DFT results

Calculations on Ba₂Sb (Fm-3m, No. 225) with LDA (remark: without LO-TO splitting) yield a highest-frequency Γ mode without LO–TO splitting of 112 cm^-1.
With PBEsol, we obtain for B3P2Sb (P3m1) (-0.5% biaxial strain in the (0001) plane) a lowest zone-centre optic mode frequency (negative when imaginary) of 122.2 cm^-1, an average κ_L at 300 K of 155.2 W/(m·K), a lattice thermal conductivity perpendicular to the c axis at 300 K of 190.8 W/(m·K), a κ_ph ∥ c at 300 K of 83.89 W/(m·K) and an average κ_L at 300 K (isotopically pure) of 178.5 W/(m·K).
Calculations on half-Heusler titanium cobalt antimonide (-2% uniaxial deformation along [110]) with r2SCAN yield a V/N of 17 A^3/atom.
Calculations on Au2Tl2I3Br5 (P1) (+3% biaxial strain in the (001) plane) with HSE06 yield a calculated band gap of 1.1 eV.
With HSE06, we obtain for La₃YBi₄ (Cmmm, No. 65) a D(E) averaged from about 0.2 eV below to about 0.2 eV above E_F of 0.084 states/eV per atom.
With PBEsol+DMFT, we obtain for Mo₂Si (P-62m, No. 189) a largest paramagnetic-state d-shell local moment at long times of 0.103 μ_B, a largest instantaneous d-shell moment m_inst of 1.759 μ_B and a mass enhancement m*/m of 1.121.
With optB88-vdW, we obtain for rhombohedral barium bismuth oxide (-0.8% uniaxial deformation along [0001]) a total energy per atom referenced to zero strain of 0.431 meV per atom and a uniaxial stress σ (positive in tension) of -1.038 GPa.
Calculations on Ca₃S₂Se (P-3m1, No. 164) (-3.6% (10-10) biaxial strain) with WC yield a calculated smallest valence-to-conduction band gap at the same k-point of 2.556 eV.
Calculations on MgZn3Zr4Rh4 (I4mm) (-2.4% uniaxial strain along [001]) with r2SCAN yield a V/N of 17 A^3/atom.
Calculations on Nb₃CoMo₄ (P4/mmm, No. 123) with LDA+SOC yield a magnetization M of 0.1 μB/atom.
Calculations on CaMg2Al2 (I4/mmm) with PET-OMat-S (machine-learned potential) (remark: doubtful: the cell is unstable against strain in DFT) yield an elastic stiffness c11 of 33.46 GPa, an elastic stiffness c12 of 51.17 GPa, an elastic stiffness c13 of 28.30 GPa, an elastic stiffness c33 of 82.10 GPa and an elastic stiffness c44 of 30.10 GPa.
Calculations on In₂Ga₂AlN₅ (R3m, No. 160) with r2SCAN yield a mass density of 6.040 g/cm³, a mean nearest-neighbour (NN) spacing of 1.959 angstrom, a cell parameter a of 3.297 angstrom, a cell parameter along the c axis of 40.83 angstrom and an average of the 4 shortest interatomic distances from the N site of 2.030 angstrom.
With r2SCAN, we obtain for LuSc2InN4 (P4/mmm) a V/N of 12 A^3/atom.
With PBEsol+DMFT, we obtain for LaNiSb2 (P4/nmm) (+1% biaxial strain in the (110) plane) a calculated band gap of 0.0 eV.
With LDA (VWN), we obtain for Ba₄SeTe₃ (Cmmm, No. 65) a calculated smallest valence-to-conduction band gap at the same k-point of 1.538 eV.
With DD-r²SCANH, we obtain for CdHgZn₂S₄ (R3m, No. 160) (-3% uniaxial deformation along [11-20]) a calculated smallest valence-to-conduction band gap at the same k-point of 1.905 eV.